Compound	Symmetry	System	Functional	Remark	Result
monoclinic Ag3PTe2S2	Pc	-	PBEsol+D3	doubtful: it includes the strain energy of another functional's geometry	ΔHf 0.03 eV atom⁻¹
Al5GaTe6	Cm	-	r²SCAN+D3(BJ)	-	crystallographic density Dx 4.307 g cm⁻³; average nearest-neighbor distance 2.590 Å; a-axis lattice constant 7.086 Å; b lattice parameter 12.27 Å; unit-cell edge length c 8.921 Å; lattice parameter β (conventional cell) 105.4 °
tetragonal TiTaRu6	P4/mmm	neutral C interstitial, 32-atom supercell	N12	-	density of states N(E) averaged over approximately EF ± 0.4 eV 1.056 states/eV per atom
hexagonal Mg14InBi	P-6m2	Li-on-Mg substitution (next to 1 Bi, 1 In and 10 Mg), 1 of 42 replaced	r²SCAN+rVV10	doubtful	density of states N(E) averaged over approximately EF ± 0.4 eV 0.371 states/eV per atom
rhombohedral MgCN2	R-3m	-	DFT (PBEsol)	-	atomic volume 10.9 A^3/atom
orthorhombic NbW2Mo	Immm	-	PET-OMat-S (machine-learned potential)	-	Hill shear modulus 103.7 GPa; VRH-averaged elastic modulus E 274.0 GPa; VRH Poisson's ratio 0.321; isotropic aggregate VP 5.302 km/s; shear sound speed (polycrystalline) 2.724 km/s; θD from the mean sound velocity 356.6 K
trigonal Ba3Sc2NbO9	P-3m1	neutral Ba vacancy defect (site 1 of 2), 30-atom supercell, referenced to the pure elements	AM05	doubtful: it includes the strain energy of another functional's geometry	ΔEf 8.94 eV
orthorhombic Nb2RhAu2	Immm	-	PBEsol+DMFT	-	calculated band gap 0.00 eV
YMn6Ge6	P6/mmm	-	PBEsol+SOC	-	magnetic moment per atom 0.89 μB/atom
triclinic V4O9Br	P1	dopants on mutually distant sites	r²SCANh	-	calculated width of the largest electronic gap close to EF 1.568 eV; calculated E_gap (HOMO-LUMO) 0.355 eV; net μ_spin per cell 2 μ_B; highest spin magnetic moment among all atomic sites 0.568 μ_B
cubic TiW2Mn	F-43m	(110) facet, d_slab = 4.3 Å	MACE-MPA-0 (machine-learned potential)	-	surface energy per unit area 2.48 J/m²
cubic MgTl2MnF6	Fm-3m	-	r²SCAN+rVV10	-	highest spin magnetic moment among all atomic sites 4.440 μ_B
antiferroelectric NaCN	-	(001) facet, d_slab = 14.6 Å	HISS	-	electron affinity 1.85 eV
tetragonal PbSn2SSe2	I4/mmm	(110) facet, d_slab = 5.9 Å	DFT-LDA	-	electron affinity 3.48 eV
orthorhombic Ti2RuCoSi2	Pmn21	(100) facet, d_slab = 5.7 Å	HSEsol	-	calculated band gap 0.00 eV
monoclinic Pd5Ge	C2/m	-	r²SCAN+SOC	doubtful: it includes the strain energy of another functional's geometry	ΔHf -0.31 eV atom⁻¹